DFT results

When an O atom (bonded to 2 In and 2 Zn at 1.94 to 2.12 Å) in amorphous InGaZnO_x (In/Ga/Zn molar ratio 2/1/1) (defect-free, quenched sample 4) is calculated with r2SCAN with semicore states (remark: such values missed their lab check; a learned potential made the glass), the electric quadrupole coupling constant C_Q of the O-17 nucleus is -2.64 MHz.
When an O atom (bonded to 1 In and 2 Ga; 3.24 Å from the defect) at an O vacancy (charge 0; the missing O was bonded to 1 In and 1 Ga; nearest metals In at 1.6 Å, Ga at 1.6 Å, In at 3.2 Å, Zn at 3.6 Å and Ga at 3.8 Å) in amorphous InGaZnO4 of low density (4.75 g/cm³) is calculated with LAK on r2SCAN geometries (remark: such values missed their lab check; a learned potential made the glass), the electric quadrupole coupling constant C_Q of the O-17 nucleus is 4.83 MHz.
We ran r2SCAN with semicore states on an O atom (bonded to 2 In, 1 Ga and 1 Zn at 1.80 to 2.28 Å) in amorphous InGaZnO_x (In/Ga/Zn molar ratio 3/1/2) (defect-free, quenched sample 6) (remark: such values missed their lab check; a learned potential made the glass) and found that its electric quadrupole coupling constant C_Q of the O-17 nucleus is -2.03 MHz.
We ran r2SCAN with semicore states on an O atom (bonded to 1 In and 3 Zn at 2.02 to 2.17 Å) (the higher in coupling of 2 such) in In-Zn-O in the amorphous phase (In:Zn at. ratio 1:3) (defect-free, quenched sample 4) (remark: such values missed their lab check; a learned potential made the glass) and found that its electric quadrupole coupling constant C_Q of the O-17 nucleus is 3.29 MHz.
We ran HSE06 on r2SCAN geometries on an O atom (bonded to 1 In, 2 Ga and 1 Zn; 2.86 Å from the defect) at an O vacancy (charge 0; the missing O was bonded to 2 Ga and 1 Zn; nearest metals Ga at 1.4 Å, Ga at 1.7 Å, Zn at 2.0 Å, Zn at 3.0 Å and In at 3.2 Å) in amorphous InGaZnO_x (In/Ga/Zn molar ratio 2/1/2) (remark: such values missed their lab check; a learned potential made the glass) and found that its electric quadrupole coupling constant C_Q of the O-17 nucleus is 4.08 MHz.
We ran r2SCAN on an O atom (bonded to 1 In, 1 Ga and 1 Zn; to 1 In, 1 Ga and 3 Zn without the defect; 2.89 Å from the defect) at an O vacancy (charge +2; the missing O was bonded to 2 In and 2 Zn; nearest metals Zn at 1.7 Å, In at 2.6 Å, Ga at 3.0 Å, Zn at 3.1 Å and Zn at 3.2 Å) in amorphous InGaZnO_x (In/Ga/Zn molar ratio 1/1/2) (remark: such values missed their lab check; a learned potential made the glass; includes a lasting rearrangement of the glass) and found that its electric quadrupole coupling constant C_Q of the O-17 nucleus is 3.66 MHz and its ηQ is 0.40.
We ran r2SCAN on an O atom (bonded to 4 In; to 3 In and 1 Ga without the defect; 2.18 Å from the defect) at an O vacancy holding one H (charge -1; as H on metal; the missing O was bonded to 3 In and 1 Ga; nearest metals Ga at 1.4 Å, In at 2.0 Å, In at 2.5 Å, In at 3.6 Å and Ga at 3.9 Å) in amorphous InGaZnO_x (In/Ga/Zn molar ratio 3/1/1) (remark: such values missed their lab check; a learned potential made the glass; metals trap two of the electrons, and in HSE06 such forms are almost never as stable as charge +1) and found that its electric quadrupole coupling constant C_Q of the O-17 nucleus is 3.48 MHz and its ηQ is 0.75.
When an O atom (bonded to 4 In; 3.42 Å from the defect) at interstitial H (charge -1; as a hydroxyl; nearest metals In at 2.6 Å, In at 2.7 Å, In at 3.0 Å, In at 3.2 Å and In at 3.2 Å) in In2O3 (amorphous) is calculated with r2SCAN (remark: such values missed their lab check; a learned potential made the glass; it may ionize in a larger cell; metals trap two of the electrons, and in HSE06 such forms are almost never as stable as charge +1; includes a lasting rearrangement of the glass), the electric quadrupole coupling constant C_Q of the O-17 nucleus is 1.94 MHz and the ηQ is 0.76.
We ran r2SCAN with semicore states on an O atom (bonded to 3 Ga at 1.88 to 1.96 Å) in Ga2O3 (amorphous) (defect-free, quenched sample 4) (remark: such values missed their lab check; a learned potential made the glass) and found that its electric quadrupole coupling constant C_Q of the O-17 nucleus is 5.79 MHz.